Computed values

CsKNa2Te2 in Pmma / GGA-PBEsol / energy relative to the P4mm order: -1.928 meV/atom